First-principles data

Q: What does r2SCAN give for V4AlC3 MAX phase (P6_3/mmc, No. 194)?
A: The ρ_a(300 K) is 28 μΩ-cm and the c-axis resistivity at 300 K is 100 μΩ-cm.

Q: What does PBEsol give for CaCo2As2 (I4/mmm, No. 139)?
A: The ρ_a(300 K) is 31 μΩ-cm and the c-axis resistivity at 300 K is 17 μΩ-cm.